With r2SCAN-D4, we obtain for Zn-MOF-74 with Mn substituted at 2 of the six metal sites and N on the linker rings an E_bind(PH₃) of 68.8 kJ/mol, an E_bind(CO₂) of 44.2 kJ/mol, a largest cavity diameter of 11.1 angstrom and a limiting pore diameter of 10 angstrom.
With PBE-D4, we obtain for Mg-MOF-74 with Ni substituted at 2 of the six metal sites and Cl on the linker rings an E_bind(PH₃) of 104 kJ/mol, an E_bind(CO₂) of 50.1 kJ/mol, a volumetric mass density of 1.27 g cm⁻³ and a limiting pore diameter of 7.9 angstrom.